Calculated properties

crystal, system, method, remark, result
an isolated pair of neutral Ar and Au atoms, "lowest electronic state found, relative to the separate atoms", scalar-relativistic MP2, not checked against measurements, E_int at R = 0.45 Å 2719.5 eV; E_int at R = 0.5 Å 1972.1 eV; E_int at R = 0.6 Å 1109.9 eV; E_int at R = 0.7 Å 657.4 eV; E_int at R = 0.8 Å 393.1 eV; E_int at R = 0.9 Å 239.9 eV
gas-phase reaction Ba(OiPr)2 → BaH(OiPr) + Me2CO, -, CCSD(T)//PBE0-D3(BJ), not checked against measurements, ΔH_rxn at 298 K 219.5 kJ mol⁻¹
Mo(110) with an adatom, "reaction Mo* + CO(g) → Mo(CO)* at the added Mo atom (originally bonded to 4 Mo), 1.75 nm² surface cell", rev-vdW-DF2//r2SCAN+rVV10, not checked against measurements, ΔE_rxn for the ligand-uptake step -2.20 eV
Ruddlesden-Popper form of Sr2TiO4, "(001) film coherently strained by +1% in plane, I4/mmm, undistorted RP cell frame with a ≤ b", PBEsol on r2SCAN+rVV10 geometries, not checked against measurements, average oxygen Born charge along a -2.91 e; average Born effective charge of O along the b axis -2.91 e; mean O Born charge Z* parallel to the c axis -2.67 e
nitrogen-on-oxygen substitutional defect in amorphous indium-gallium-zinc oxide (In:Ga:Zn molar ratio of 1:3:2), "in the 0 charge state, where nitrogen bonds to gallium atoms at 1.91, 1.91 and 1.91 Å", r²SCAN, a learned potential made the glass, net charge on that N (Bader partitioning) -1.19 e
transition state of the gas-phase protolysis Ni(CH2CHCH2)Cp + HCl → NiCpCl + CH3CHCH2, singlet PES, ωB97X-D3(BJ), -, imaginary frequency magnitude 592 cm^-1; internuclear distance R(Ni–H) of the additional bond between the two reactant fragments 1.79 Å; Mayer bond index of the additional Ni–H bond joining the two reactants 0.18; total Hirshfeld charge of the reactant 1 fragment 0.45 e
gas-phase dissociation Hf(OEt)3 → Hf(OEt)2 + OEt, -, PBE0-D3(BJ)//ωB97X-D3(BJ), not checked against measurements; a structure keeps a stray imaginary mode, 0 K bond dissociation energy 4.82 eV
"fluorinated monoclinic ZrO2(-111), with 18.0 F per nm²", "reaction Zr(Me2amd)* + 3 F* → Zr vacancy + ZrF3(Me2amd)(g) (Me2amd = N,N'-dimethylacetamidinate) at a top Zr atom (originally bonded to already come out onto the surface, 6.4 Å from its site, and has 6 F), in a rebuilt form of the surface, 1.33 nm² cell", rev-vdW-DF2//r2SCAN+rVV10, "not checked against measurements; includes a rearrangement of the surface; the surface has many rebuilt forms, and lower ones may exist; the surface is metastable, as it has a lower form", E_des of the etch product 2.39 eV
Ir(Me-amd)(CO) adsorbed on Si-terminated IrSi(011) (axes b < a < c), "Me-amd: N,N'-dimethylacetamidinate", optB88-vdW//rev-vdW-DF2, the same calculation in rev-vdW-DF2 missed its lab check, "ΔEf (vs. Ir(s), CH4(g), NH3(g), H2O(g), H2(g)) 3.76 eV"
[TeF6(OH)]⁻(aq), "pentagonal bipyramidal, S = 0", B3LYP-D4/C-PCM with no outer waters, -, shortest bond distance d(Te–F) 1.914 Å; Te–F bond length (max) 1.992 Å; length of the Te–O(H) bond 1.927 Å
an O vacancy in amorphous Ga-Zn oxide (Ga:Zn = 1:5), "150-atom sample no. 6, Fermi level at the conduction band minimum, against ½O2", HSE06 (relaxed in HSE06), a learned potential made the glass; not checked against measurements, "formation energy of the energetically most favourable site, charge 0 2.71 eV"
amorphous In-Ga-Zn oxide (In:Ga:Zn = 5:1:6), "Zn atom (bonded to 5 O at 1.98 to 2.43 Å), defect-free, quenched sample 2", HSE06 on r2SCAN geometries, such values missed their lab check; a learned potential made the glass, ⁶⁷Zn quadrupolar coupling constant C_Q -16.5 MHz
initially pristine α-MoO3(010) after substitution of 2 F for each of 10.8 O atoms per nm², 1.29 nm² surface cell, r2SCAN+rVV10, "a rebuilt layer, which a real surface needn't reach; the slab may be too thin", "average Bader charge, before surface modification, on surface Mo atoms that receive 2 added F 2.80 e; average Bader charge on surface Mo atoms with 2 added F, after surface modification 2.88 e; mean Mo–O back-bond length before modification, for back bonds that stay intact, surface Mo bonded to 2 of the added F 1.965 Å; mean Mo–O back-bond length after modification, intact back bonds of surface Mo bonded to 2 added F 1.961 Å"
amorphous TiO2 surface bearing 4.1 OH groups per nm², "reaction O-H* + HfCp2Me2 → O-Hf(C5H5)2Me* + CH4 (HfCp2Me2 = bis(cyclopentadienyl)dimethylhafnium), in-plane cell area 1.46 nm², pressure of the gas 10 Pa", transition-state theory on r2SCAN+rVV10, this method missed its lab check on sticking probabilities; one patch of a glass that a learned potential made, "Arrhenius activation energy at 250 °C, relative to the adsorbed state 0.25 eV; log10 of the forward prefactor in s⁻¹ at 250 °C, with the adsorbed state as the initial state 11.8; log k (base 10, k in s⁻¹) for the surface reaction from the adsorbed state at 250 °C 9.4; log10 of the reverse rate constant in s⁻¹ at 250 °C -11.5; log10 γ (γ = reaction probability per collision) at 250 °C -0.1"
bond-breaking step that turns adsorbed Al(C2H5)2Cl into adsorbed Al(C2H5)2 plus chlorine adatom on Al/Ni-terminated NiAl(110), -, harmonic transition-state theory on optB88-vdW//rev-vdW-DF2, the same calculation in rev-vdW-DF2 missed its lab check on barriers; no saddle was found on the path, "log10 of the forward rate constant in s⁻¹ at 200 °C 10.9; log10 of the forward rate constant in s⁻¹ at 300 °C 11.4; log10 of the forward rate constant in s⁻¹ at 400 °C 11.8; lg(k_rev/s⁻¹) at 300 °C, site-normalised, unit coverages 13.1; base-10 logarithm of the reactive sticking coefficient at 300 °C 0.0"
wurtzite AlN with 16.7% Zn and 16.7% Si on the cation sublattice, "single-domain (0001) epitaxial film, +1% biaxial strain, alloy modeled by one Al32Zn8Si8N48 SQS", GGA-PBEsol, the same calculation in r2SCAN+rVV10 missed its lab check, "clamped-film piezoelectric coefficient d33,f along the film normal 4.29 pm/V"
wurtzite ZnO, "Ru on the Zn site (Ru_Zn), charge +3, spin 1/2, about Cs symmetry, nucleus: Zn with 3 O at 1.89 to 1.96 Å, 3.12 Å from the atom with the most spin", DD-PBE0 on HSE06 geometries, -, CQ(⁶⁷Zn) 54.4 MHz; Voronoi atomic spin population ρ 0.008 electrons
Al2O3 on 4H-SiC(0001), Si atom (bonded to 1 H at 1.48 Å and 3 C at 1.88 Å; 0.9 Å into the 4H-SiC from the interface at the Si face (0001) of 4H-SiC) in a stack, r2SCAN ΔSCF on HSE06 geometries, atoms' shifts narrowly missed their lab check; one small model of the interface; the frozen core made Si's shifts 12% too large in test molecules, Si 2p chemical shift from the average binding energy in the bulk-like region of the 4H-SiC -0.14 eV
amorphous Si3N4 with surface densities of 4.3 NH2 and 4.3 NH per nm², "reaction [C2H3O2]* + HfCpCl3 → Cl* + [C2H3O2]Hf(C5H5)Cl2 (HfCpCl3 = trichloro(cyclopentadienyl)hafnium) at a full inhibitor layer of acetic acid (bound by AcOH + NH2* → C2H3O2* + NH3; 4.3 per nm²), in-plane cell area 1.16 nm², pressure of the gas 10 Pa", transition-state theory on r2SCAN+rVV10, "not checked against measurements; from a constrained structure, not a true saddle; its edge-sharing tetrahedra may be unusually reactive; one patch of a glass that a learned potential made; the slab has a lower form; the true top may be higher; with estimated vibrations", "log10(r_net / s⁻¹) per site at 150 °C, competing reactions neglected -8.9; log10(r_net / s⁻¹) per site at 250 °C, competing reactions neglected -7.9; log10(r_net / s⁻¹) per site at 350 °C, competing reactions neglected -7.2"
SiI4 adsorbed on OH-terminated amorphous SiO2 (4.1 OH nm⁻²), 0.69 intact molecules per nm², r2SCAN+rVV10, "one small patch, and a learned potential made the glass; the surface is metastable, as it has a lower form", adsorption-induced deformation energy of the surface 0.03 eV; adsorbate deformation energy 0.01 eV; interaction energy between the deformed adsorbate and the deformed surface -0.83 eV; Ec^nl contribution to E_ads -0.57 eV; zero-point vibrational energy difference upon adsorption 0.01 eV; top harmonic vibrational wavenumber of the adsorbate 416 cm^-1
wurtzite GaN with Lu on 16.7% of the cation sites, "(0001) film at +2% biaxial strain, one quasi-random Ga40Lu8N48 cell, single domain", r²SCAN, the same calculation in r2SCAN+rVV10 missed its lab check, "clamped-film piezoelectric coefficient d33,f along the film normal 6.29 pm/V"
gas-phase reaction La(OiPr)3 + NH3 → La(NH2)(OiPr)2 + iPrOH, -, transition-state theory on CCSD(T)//PBE0-D3(BJ), not checked against measurements; the saddle lies below the separated products; the reactants first form a complex; the barrier from the reactants' complex may be much higher, log10 k_eff (s⁻¹) per molecule at 100 Pa co-reactant pressure and 200 °C -0.9; log10 k_eff (s⁻¹) per molecule at 100 Pa co-reactant pressure and 300 °C 0.9; log10 k_eff (s⁻¹) per molecule at 100 Pa co-reactant pressure and 400 °C 2.2
nitrogen-on-oxygen substitutional defect in amorphous indium-gallium-zinc oxide (In:Ga:Zn molar ratio of 3:2:1), "charge +1, as N bonded to an O, with O bonded to Zn at 1.98 Å, Zn at 2.20 Å, and N bonded to Ga at 1.94 Å, In at 2.13 Å, In at 2.23 Å", r²SCAN, a learned potential made the glass, "interatomic distance of the O–N bond 1.499 Å; ω_max of the defect (harmonic, host fixed) 819 cm^-1; net charge on that O (Bader partitioning) -0.84 e; net charge on that N (Bader partitioning) -0.91 e"
rhombohedral AlF3, interstitial N (N_i), DD-RSH-CAM, a lower state may be missing; the guest may have taken a host atom's site; a further charge may be stable; the carriers may be the host's own; a charge may not be stable; this method missed its lab check, most positive stable charge 3 e